{"formula": "intermediate of the gas-phase ligand exchange Mo(N(CH3)2)4 + SiH2I2 → Mo(N(CH3)2)3I + SiH2IN(CH3)2", "case": "spin singlet, original and newly formed bonds coexisting", "xc": "ωB97X-V", "d(Si–N) for the bond formed by the reaction [Å]": 1.94, "Mayer bond order for the silicon–nitrogen bond established in the course of the reaction": 0.68}